Compound, Space group, System, Method, Remark, Result
C6H3CsN2O6, P-1, holes, HSE06 + spin-orbit coupling, "The holes are so heavy that they may hop rather than move in bands, which the calculation assumes", Seebeck coefficient at 600 K (doping 1e+18 per cm³) 727 μV/K; Seebeck coefficient at 600 K (doping 1e+19 per cm³) 529 μV/K; Seebeck coefficient at 600 K (doping 1e+20 per cm³) 330 μV/K; Seebeck coefficient at 600 K (doping 1e+21 per cm³) 126 μV/K
AlBeNa3O8Si2, #18, electrons, r2SCAN + spin-orbit coupling, -, Seebeck coefficient at 600 K (doping 1e+18 per cm³) -493 μV/K; Seebeck coefficient at 600 K (doping 1e+19 per cm³) -298 μV/K; Seebeck coefficient at 600 K (doping 1e+20 per cm³) -124 μV/K
AlPSeZn, #160, holes, HSE06 + spin-orbit coupling, -, Seebeck coefficient at 600 K (doping 1e+18 per cm³) 632 μV/K; Seebeck coefficient at 600 K (doping 1e+19 per cm³) 435 μV/K; Seebeck coefficient at 600 K (doping 1e+20 per cm³) 249 μV/K; Seebeck coefficient at 600 K (doping 1e+21 per cm³) 108 μV/K
B4CaF2O6, #2, electrons, HSE06 + spin-orbit coupling, -, Seebeck coefficient at 600 K (doping 1e+18 per cm³) -530 μV/K; Seebeck coefficient at 600 K (doping 1e+19 per cm³) -334 μV/K; Seebeck coefficient at 600 K (doping 1e+20 per cm³) -152 μV/K